Calculated properties

Formula  Symmetry  Theory  Result
Ta5Nb7  Cmmm  DFT (r2SCAN)  ε_2 at 3 eV excluding the intraband (Drude) term 19; ε_2 at 5 eV excluding the intraband (Drude) term 22
V3Sb(PO4)6  P1  DFT (r2SCAN)  electron band mass 27.00 m0